Computed values

4H-SiC, Si-site Y (Y_{Si}), 4H polytype, quasicubic silicon site, -1 charge state, defect density 1 × 10²⁰ cm⁻³, without phonon-electron scattering, orientational average / PBEsol (partly with r2SCAN force constants) + T-matrix and Boltzmann transport (remark: the same calculation in r2SCAN missed its lab check on dopants that give free carriers; the defect's scattering is probably a little low; from a small supercell, whose images affect the defect strongly) / lattice thermal conductivity at 300 K with a boundary scattering length of 20 nm: 24.8 W/m·K / lattice thermal conductivity at 300 K with a boundary scattering length of 100 nm: 51.6 W/m·K / lattice thermal conductivity at 300 K with a boundary scattering length of 1000 nm: 80.6 W/m·K
C in Fd3̄m, Mo on a lattice site (Mo_{C}), net charge -1, 1 unpaired e⁻, 1E20 defects/cc, free-carrier scattering omitted / HSE06 (partly with r2SCAN force constants) + T-matrix and Boltzmann transport (remark: the same calculation in r2SCAN missed its lab check on dopants that give free carriers; leaves out scattering by the defect's spin or reorientation; rough, as its electronic state depends on the k-points; the force constants are rough) / lattice thermal conductivity at 300 K with a boundary scattering length of 20 nm: 62.1 W/m·K / lattice thermal conductivity at 300 K with a boundary scattering length of 100 nm: 164 W/m·K / lattice thermal conductivity at 300 K with a boundary scattering length of 1000 nm: 301 W/m·K